Calculated properties

Task: estimate the rev-vdW-DF2 result for SiH3 adsorbed on Ir(111) (remark: some starts fell apart, so it may be short-lived).
Answer: d$_{min}$(Si–Ir), adsorbate Si to surface Ir 2.40 Å and d_Si–H of the adsorbed species 1.50 Å